## NiAs-type BeSe, at 6 gigapascals
DFT (LDA) results
calculated lowest direct band-gap energy E_dir: 2.521 eV
measured: BeSe (zincblende, F-43m) at ambient pressure: smallest direct gap 5.5 eV (direct gap at zone centre)

## Na₃AsS₄ (space group I4̄2m), in the unit cell of Ag₃AsS₄
hybrid DFT (HSE06) results
calculated lowest direct band-gap energy E_dir: 3.646 eV